DFT results

SrHf7 (Pmm2), +2.25% biaxial strain in the (001) plane
functional: WC
density of states within about 0.2 eV of the Fermi level: 0.890 states/eV per atom

Hf2Nb3 (Fmmm, orthorhombic), +1.5% biaxial strain in the (100) plane
functional: DFT-PBEsol
density of states within about 0.2 eV of the Fermi level: 1.569 states/eV per atom
energy relative to the unstrained cell: 3.468 meV/atom
mean in-plane stress, positive in tension: 2.046 GPa

CoNiSi4 (P4/mmm, tetragonal), -3.6% biaxial strain in the (001) plane
functional: revPBE
density of states within about 0.2 eV of the Fermi level: 0.179 states/eV per atom
energy relative to the unstrained cell: 23.13 meV/atom
mean in-plane stress, positive in tension: -8.007 GPa

ScV2N2Br (P-6m2, hexagonal), +3% uniaxial strain along [1-100]
functional: PW91
density of states within about 0.2 eV of the Fermi level: 0.808 states/eV per atom
energy relative to the unstrained cell: 8.310 meV/atom
uniaxial stress, positive in tension: 6.605 GPa

ordered Ga0.5Al0.5P0.5Sb0.5 (R3m, rhombohedral), -1.5% biaxial strain in the (0001) plane
functional: DFT (LDA)
remark: doubtful
density of states within about 0.2 eV of the Fermi level: 0.037 states/eV per atom

ordered Ta0.75Nb0.25N (P3m1, trigonal)
functional: DFT-PBE
density of states within about 0.2 eV of the Fermi level: 0.220 states/eV per atom

CuS, atomically thin sheet
functional: DFT-PBEsol
density of states within about 0.2 eV of the Fermi level: 1.046 states/eV per atom
mean in-plane Young's modulus of the sheet: 29.30 N/m

TiMo3N2 (Imm2), +2% biaxial strain in the (001) plane
functional: DFT (r2SCAN)
density of states within about 0.2 eV of the Fermi level: 0.396 states/eV per atom

W2ZrS6 (P3m1, trigonal), -1.5% biaxial strain in the (0001) plane
functional: rSCAN
remark: doubtful
density of states within about 0.2 eV of the Fermi level: 0.111 states/eV per atom

Hf4ZrCN4 (R3m, rhombohedral)
functional: LDA (VWN)
density of states within about 0.2 eV of the Fermi level: 0.314 states/eV per atom

rutile IrO2, -2.4% uniaxial strain along [100], other dimensions held
functional: DFT-PBE
density of states within about 0.2 eV of the Fermi level: 0.490 states/eV per atom
energy relative to the unstrained cell: 6.574 meV/atom
uniaxial stress, positive in tension: -7.608 GPa

Sc2ZrAs2Se2 (Pmmm), +3% biaxial strain in the (010) plane
functional: DFT-PBEsol
density of states within about 0.2 eV of the Fermi level: 0.437 states/eV per atom
energy relative to the unstrained cell: 25.84 meV/atom
mean in-plane stress, positive in tension: 5.891 GPa

MnOsSn (P63/mmc)
functional: DFT-PBE
density of states within about 0.2 eV of the Fermi level: 0.845 states/eV per atom
spin polarisation near the Fermi level: 13.44 %
largest spin moment on one atom: 3.124 μB

Ti4NbN5 (R-3m), -0.8% uniaxial strain along [0001]
functional: WC
density of states within about 0.2 eV of the Fermi level: 0.429 states/eV per atom

Ti2PtAl5 (P2), on the lattice of Ti2NiAl5
functional: PW91
density of states within about 0.2 eV of the Fermi level: 0.560 states/eV per atom

Ni2CuAl3 (P4mm), +0.8% uniaxial strain along [001]
functional: PW91
density of states within about 0.2 eV of the Fermi level: 0.353 states/eV per atom
energy relative to the unstrained cell: 0.319 meV/atom
uniaxial stress, positive in tension: 1.011 GPa